{"compound": "L12 PdCu3", "system": "Au-on-Cu substitution (AuCu), Au doping level: 16.7%", "method": "MS-PBEl", "density of states within about 0.4 eV of the Fermi level [states/eV per atom]": 0.355}
{"compound": "LaZnIn intermetallic", "space_group": "P63mc, #186", "system": "Cd-on-In substitution (CdIn), 1 out of 8", "method": "r2SCAN", "density of states within about 0.4 eV of the Fermi level [states/eV per atom]": 0.524}
{"compound": "V4SbSe8", "space_group": "I-4m2, #119", "system": "neutral vanadium-on-Se antisite defect (7-fold site), cell size N_atoms = 26", "method": "TASK", "remark": "doubtful: a label or description may not fit the structure that was computed", "density of states within about 0.4 eV of the Fermi level [states/eV per atom]": 0.462, "spin polarisation near the Fermi level [%]": 76.43, "net spin moment of the cell [μB]": 16.87, "largest spin moment on one atom [μB]": 2.183}
{"compound": "yttrium bismuth sulfide (Y3Bi2S)", "space_group": "P-3m1, #164", "system": "Mo-on-Bi substitution (MoBi), 1 out of 8", "method": "r2SCAN+SOC", "density of states within about 0.4 eV of the Fermi level [states/eV per atom]": 0.361}
{"compound": "Ni3AgIn2 intermetallic", "space_group": "P-6m2, #187", "system": "Si-on-In substitution (SiIn) (6-fold site), 1 out of 12", "method": "PBEsol", "density of states within about 0.4 eV of the Fermi level [states/eV per atom]": 0.712}
{"compound": "SrRh6Sb3As", "space_group": "P-6m2, #187", "system": "Pt-on-Rh substitution (PtRh) (11-fold site), 1 out of 18", "method": "WC", "density of states within about 0.4 eV of the Fermi level [states/eV per atom]": 0.482}
{"compound": "Mn4AlZn3", "space_group": "Im-3m", "method": "LDA", "density of states within about 0.4 eV of the Fermi level [states/eV per atom]": 0.696, "spin polarisation near the Fermi level [%]": -52.94, "largest spin moment on one atom [μB]": 2.389, "magnetocrystalline anisotropy (positive for an easy axis) [meV/atom]": 0.000, "magnetocrystalline anisotropy per volume (positive for an easy axis) [MJ/m³]": 0.000, "orbital moment of the most magnetic element [μB]": 0.032}
{"compound": "Nb3Si5C8", "space_group": "P3m1, #156", "system": "Ta-on-Nb substitution (TaNb) (site 3 of 3), Ta doping level: 16.7%", "method": "HSE06", "density of states within about 0.4 eV of the Fermi level [states/eV per atom]": 0.243}
{"compound": "hafnium niobium telluride (Hf2NbTe6)", "system": "2D sheet", "method": "r2SCAN", "density of states within about 0.4 eV of the Fermi level [states/eV per atom]": 0.477}
{"compound": "TaW2Mo4 intermetallic", "space_group": "I4mm, #107", "system": "neutral W vacancy (VW) (8-fold site), cell size N_atoms = 35", "method": "BEEF-vdW", "density of states within about 0.4 eV of the Fermi level [states/eV per atom]": 0.609}
{"compound": "nickel monoboride", "space_group": "Cmcm, #63", "system": "As-on-Ni substitution (AsNi), 1 out of 12", "method": "HISS", "density of states within about 0.4 eV of the Fermi level [states/eV per atom]": 0.241}
{"compound": "TaW3Se6Te2", "space_group": "Pmm2, #25", "system": "Fe-on-W substitution (FeW) (site 2 of 3), 1 out of 6", "method": "LDA", "density of states within about 0.4 eV of the Fermi level [states/eV per atom]": 0.441, "spin polarisation near the Fermi level [%]": 22.90, "net spin moment of the cell [μB]": 1.835, "largest spin moment on one atom [μB]": 1.867}
{"compound": "nickel cobalt oxide", "space_group": "Imma, #74", "method": "r2SCAN", "density of states within about 0.4 eV of the Fermi level [states/eV per atom]": 0.390, "spin polarisation near the Fermi level [%]": 32.30, "largest spin moment on one atom [μB]": 2.388}
{"compound": "barium iron cobalt phosphide (BaFeCoP2)", "space_group": "I-4m2, #119", "system": "neutral Fe-on-Co antisite defect (FeCo), cell size N_atoms = 25", "method": "PBEsol", "density of states within about 0.4 eV of the Fermi level [states/eV per atom]": 0.501}
{"compound": "Si5C", "space_group": "P2/m", "method": "r2SCAN", "density of states within about 0.4 eV of the Fermi level [states/eV per atom]": 0.087}
{"compound": "Ti3Au5 intermetallic", "space_group": "P4/mmm, #123", "method": "LDA", "density of states within about 0.4 eV of the Fermi level [states/eV per atom]": 0.940, "largest spin moment on one atom [μB]": 0.000}